Simulation summary

near-interface As dangling bond back-bonded to one Al, one Ga and one In in Al2O3/As-terminated In0.5Ga0.5As(001), 1.0 Å into the In0.5Ga0.5As from interface 2, the lower As-terminated (001) face of In0.5Ga0.5As against Al2O3, total charge 0, reaction: As-H + HCl → As-Cl + H2 | r2SCAN meta-GGA (remark: one path at one site in one model; an end point may not be fully relaxed; the path dips below its end; not checked against measurements) | reaction energy -0.68 eV
post-reaction complex of the ligand exchange MoOCl4 + In(CH3)3 → MoO(CH3)Cl3 + In(CH3)2Cl in the gas phase, singlet | ωB97X-D3(BJ) | separation of the indium and chlorine atoms between which the reaction forms a bond 2.52 Å | In-Cl MBO (bond formed on reaction) 0.48